Computed values

Formula & Space group & System & Theory & Lattice thermal conductivity along c at 300 K by the Boltzmann equation in r2SCAN [W/(m K)] & experimental value \\
\hline
ordered Ga$_{0.5}$Al$_{0.5}$N & P3m1 & - & r2SCAN & 132.65 & - \\
ordered CaTe$_{0.25}$Se$_{0.75}$ & R3m & temperature: 300 & r2SCAN & 1.76 & - \\
chalcopyrite CuInS2 & I-42d & temperature: 300 & r2SCAN & 9.58 & thermal conductivity = 0.037 W/(cm K) (chalcopyrite) \\
Zn$_{3}$In$_{2}$Te$_{6}$ & C2 & temperature: 300 & r2SCAN+rVV10 & 4.49 & - \\